First-principles data

We ran PBEsol on Ba3ReH7 in P63/mmc and found that its hole effective mass (harmonic mean over directions) is 1.865 m0. When ordered AlAs0.875P0.125 in Pmm2 is calculated with PBE, the hole effective mass (harmonic mean over directions) is 0.252 m0. When KCaCO3F in P-6m2 (+2% biaxial strain in the (0001) plane, other dimensions held) is calculated with vdW-DF-cx (remark: doubtful), the hole effective mass (harmonic mean over directions) is 1.587 m0. We ran r2SCAN on ScY2InO6 in R3 (remark: doubtful) and found that its hole effective mass (harmonic mean over directions) is 3.136 m0. We ran PBEsol+SOC on InAl2Sb3 in P3m1 (at 4.5 GPa) and found that its hole effective mass (harmonic mean over directions) is 0.122 m0. When BeCd3S2Se2 in P3m1 (+1% biaxial strain in the (11-20) plane, other dimensions held) is calculated with PBEsol, the hole effective mass (harmonic mean over directions) is 0.343 m0, the total energy per atom referenced to zero strain is 1.730 meV/atom and the mean in-plane stress (negative in compression) is 1.391 GPa. When Sc2In2Al3N7 in R3m (-1.5% biaxial strain in the (0001) plane) is calculated with PBEsol, the hole effective mass (harmonic mean over directions) is 0.599 m0, the total energy per atom referenced to zero strain is 8.016 meV/atom and the mean in-plane stress (negative in compression) is -8.245 GPa. When ordered NaPbCl1.5I1.5 in P-4m2 (at 2 GPa) is calculated with LDA, the hole effective mass (harmonic mean over directions) is 0.422 m0. We ran rev-vdW-DF2 on SnPb3O4 in I4mm (+2.4% biaxial strain in the (001) plane) (remark: doubtful) and found that its hole effective mass (harmonic mean over directions) is 2.526 m0. When YSc4GaN6 in Cm (+1% biaxial strain in the (100) plane, other dimensions held) is calculated with PBEsol, the hole effective mass (harmonic mean over directions) is 0.375 m0, the total energy per atom referenced to zero strain is 3.211 meV/atom and the mean in-plane stress (negative in compression) is 4.616 GPa. We ran RPBE on MgZn6O7 in Cm (+0.5% biaxial strain in the (001) plane) and found that its hole effective mass (harmonic mean over directions) is 0.595 m0. We ran rSCAN on SiTeO4 in Cmmm and found that its hole effective mass (harmonic mean over directions) is 0.496 m0.